DFT results

AlCrO₃ (No. 161), temperature: 600
functional: Boltzmann equation in r2SCAN+U
mean width of the phonons, as a share of their frequency, at 600 K by the Boltzmann equation in r2SCAN+U: 1.53 %
share of the lattice thermal conductivity that is tunnelling between modes at 600 K by the Boltzmann equation in r2SCAN+U: 4.47 %